| Compound | Symmetry | Theory | Average volume per atom [A^3/atom] |
|---|---|---|---|
| Sm5Ni17Si8 | Amm2 | DFT-PBE | 14 |
| Ag2CoGeO4 | Pc | PBE+U | 14 |